When a neutral N monovacancy (V_N) in Hf8C4N in R-3m (N-rich chemical potentials) is calculated with DFT (r2SCAN), the defect formation energy is 3.4 eV.
We ran DFT (r2SCAN) on a neutral Zn vacancy in SrPd2Zn2 in I4/mmm (Zn-rich) and found that its defect formation energy is 1.2 eV.
We ran r²SCAN+U on a neutral O vacancy in MgNiSiO4 in Pnma (O-rich) and found that its defect formation energy is 6.0 eV.
We ran DFT (r2SCAN) on a neutral N monovacancy (V_N) in ZrN in P6_3/mmc (N-rich chemical potentials) and found that its defect formation energy is 4.2 eV.
We ran DFT (r2SCAN) on a neutral La monovacancy (V_La) in LaAuIn in P-62m (La-rich chemical potentials) and found that its defect formation energy is 3.1 eV.
We ran DFT (r2SCAN) on a neutral Te monovacancy (V_Te) in Cu2CdSiTeS3 in Cm (Te-rich chemical potentials) and found that its defect formation energy is 1.9 eV.
We ran DFT (r2SCAN) on a neutral O monovacancy (V_O) in double perovskite Sr2SmSbO6 (O-rich chemical potentials) and found that its defect formation energy is 4.8 eV.
When a neutral Cr monovacancy (V_Cr) in Ba3Cr2S6 in R-3c (Cr-rich chemical potentials) is calculated with DFT (r2SCAN), the defect formation energy is 4.8 eV.